Simulation summary

formula	space group	theory	result	experiment
rhombohedral BaHg(SeO4)2	#148	r²SCAN shifted to the HSE06 gap	n∞ 1.84; high-frequency dielectric constant 3.37; refractive index n (λ = 589 nm) 1.87; long-wavelength refractive-index anisotropy 0.023; double refraction for 589 nm light 0.024; reciprocal dispersive power 38	-
monoclinic PbNi3(P2O7)2	#14	r²SCAN+U shifted to the HSE06 gap	n∞ 1.77; high-frequency dielectric constant 3.15; refractive index n (λ = 589 nm) 1.79; long-wavelength refractive-index anisotropy 0.020; double refraction for 589 nm light 0.021; reciprocal dispersive power 53	-
tetragonal Cr2PaSbO8	#119	r²SCAN+U shifted to the HSE06 gap	n∞ 2.50; high-frequency dielectric constant 6.27; refractive index n (λ = 589 nm) 2.76; long-wavelength refractive-index anisotropy 0.308; double refraction for 589 nm light 0.366; energy at which direct absorption first reaches 1 per micrometre 1.69 eV	-
trigonal ordered Mg0.2Zn0.8S	#156	r²SCAN shifted to the HSE06 gap	n∞ 2.22; high-frequency dielectric constant 4.91; refractive index n (λ = 589 nm) 2.30; long-wavelength refractive-index anisotropy 0.008; double refraction for 589 nm light 0.008; reciprocal dispersive power 21	-
rhombohedral CaMg2Cl6·12H2O	#148	r²SCAN+rVV10 shifted to the HSE06 gap	n∞ 1.55; high-frequency dielectric constant 2.40; refractive index n (λ = 589 nm) 1.56; long-wavelength refractive-index anisotropy 0.015; double refraction for 589 nm light 0.015; reciprocal dispersive power 56	refractive index 1.52 (tachyhydrite, at 589 nm, single value), size of the birefringence 0.008 (tachyhydrite, single crystal, at 589 nm)
orthorhombic ordered Ga0.25Al0.75N	#31	r²SCAN shifted to the HSE06 gap	n∞ 2.05; high-frequency dielectric constant 4.20; refractive index n (λ = 589 nm) 2.09; long-wavelength refractive-index anisotropy 0.032; double refraction for 589 nm light 0.036; reciprocal dispersive power 40	-
ZnHfF6	R-3	r²SCAN shifted to the HSE06 gap	n∞ 1.46; high-frequency dielectric constant 2.14; refractive index n (λ = 589 nm) 1.47; long-wavelength refractive-index anisotropy 0.002; double refraction for 589 nm light 0.002; reciprocal dispersive power 90	-
Ca2I3Br	P-3m1	r²SCAN+rVV10 shifted to the HSE06 gap	n∞ 1.89; high-frequency dielectric constant 3.56; refractive index n (λ = 589 nm) 1.93; long-wavelength refractive-index anisotropy 0.018; double refraction for 589 nm light 0.020; reciprocal dispersive power 26	-
Na2USn2S6	C2/m	r²SCAN+rVV10 shifted to the HSE06 gap	n∞ 2.87; high-frequency dielectric constant 8.22; refractive index n (λ = 589 nm) 3.54; long-wavelength refractive-index anisotropy 0.711; double refraction for 589 nm light 1.467; energy at which direct absorption first reaches 1 per micrometre 1.77 eV	-
Ac(SO4)F	C2/m	r²SCAN shifted to the HSE06 gap	n∞ 1.58; high-frequency dielectric constant 2.48; refractive index n (λ = 589 nm) 1.59; long-wavelength refractive-index anisotropy 0.022; double refraction for 589 nm light 0.023; reciprocal dispersive power 78	-
Tl2ZrI5Cl	I4mm	r²SCAN+rVV10 shifted to the HSE06 gap	n∞ 2.33; high-frequency dielectric constant 5.44; refractive index n (λ = 589 nm) 2.57; long-wavelength refractive-index anisotropy 0.011; double refraction for 589 nm light 0.026; energy at which direct absorption first reaches 1 per micrometre 2.48 eV	-
BiAlTe3	P21/m	r²SCAN+rVV10 shifted to the HSE06 gap	n∞ 3.35; high-frequency dielectric constant 11.2; refractive index n (λ = 589 nm) 4.40; long-wavelength refractive-index anisotropy 0.687; double refraction for 589 nm light 1.094; energy at which direct absorption first reaches 1 per micrometre 1.29 eV	-